Simulation summary

alpha-aluminum oxide (R-3c, rhombohedral), defect pair of aluminum-site hafnium and oxygen-site fluorine (Hf_Al–F_O), lowest-energy configuration for each charge state by DD-r2SCAN (remark: not checked against measurements) -> relaxation volume ΔV_rel of the +1 charge state, Fermi energy at the valence band edge 13.3 Å³, trace of the relaxation volume tensor for q = +1, EF at the CBM 21.3 Å³